We ran the RPA on formation and cohesion (on r2SCAN's orbitals) on ErCo2B2 (I4/mmm) (remark: from ferromagnetic hcp Co) and found that its formation energy by the RPA is -0.53 eV per atom.

When hexagonal Ta2Cr3Ge (No. 194) is calculated with the RPA on formation and cohesion (on r2SCAN's orbitals), the formation energy by the RPA is -0.30 eV per atom and the cohesive energy by the RPA is 5.45 eV per atom.